r2SCAN+rVV10 gives a single Mo adatom on Mo(110) at +1.5% biaxial strain a closest Mo separation at the diffusion saddle point (lowest-barrier hop) of 2.33 Å, a height above the topmost atom of the clean surface at the saddle point of the lowest-barrier hop of 1.81 Å, a Bader charge at the saddle point of the lowest-barrier hop of -0.08 e and an absolute Hirshfeld spin moment of the adatom at the saddle point of the easiest hop of 0.00 Bohr magnetons.
r2SCAN+rVV10 predicts that a single Cu adatom on two layers of pseudomorphic Mo on Ta(110) (remark: the added element's arrangement is assumed) has a closest Mo separation at the diffusion saddle point (lowest-barrier hop) of 2.47 Å, a height above the topmost atom of the clean surface at the saddle point of the lowest-barrier hop of 1.91 Å, a Bader charge at the saddle point of the lowest-barrier hop of -0.28 e and an absolute Hirshfeld spin moment of the adatom at the saddle point of the easiest hop of 0.00 Bohr magnetons.
r2SCAN+rVV10 predicts that a single Ru adatom on one pseudomorphic layer of Mo grown on W(110) (remark: the added element's arrangement is assumed) has a closest Mo separation at the diffusion saddle point (lowest-barrier hop) of 2.32 Å, a height above the topmost atom of the clean surface at the saddle point of the lowest-barrier hop of 1.80 Å, a Bader charge at the saddle point of the lowest-barrier hop of -0.57 e and an absolute Hirshfeld spin moment of the adatom at the saddle point of the easiest hop of 0.33 Bohr magnetons.
rev-vdW-DF2 gives a single Ag adatom on bare β-Mo2N(001) a shortest distance to an Mo atom at the most stable adsorption site of 2.88 Å, an adatom height at the lowest-energy site, relative to the outermost atom of the clean surface of 1.67 Å, a net atomic charge from Bader analysis at the most stable site of -0.30 e and an abs(μ$_{spin}$) on the adatom (Hirshfeld, lowest site) of 0.00 Bohr magnetons.
r2SCAN+rVV10 predicts that a single Cu adatom on one pseudomorphic layer of Mo grown on Ru(0001) (remark: the added element's arrangement is assumed) has a closest Mo separation at the diffusion saddle point (lowest-barrier hop) of 2.51 Å, a height above the topmost atom of the clean surface at the saddle point of the lowest-barrier hop of 2.04 Å, a Bader charge at the saddle point of the lowest-barrier hop of -0.18 e and an absolute Hirshfeld spin moment of the adatom at the saddle point of the easiest hop of 0.00 Bohr magnetons.
r2SCAN+rVV10 gives a single Mo adatom on monolayer MoS2 under 3% of biaxial tension a shortest distance to an Mo atom at the most stable adsorption site of 2.17 Å, an adatom height at the lowest-energy site, relative to the outermost atom of the clean surface of -0.42 Å, a net atomic charge from Bader analysis at the most stable site of 1.03 e and an abs(μ$_{spin}$) on the adatom (Hirshfeld, lowest site) of 0.00 Bohr magnetons.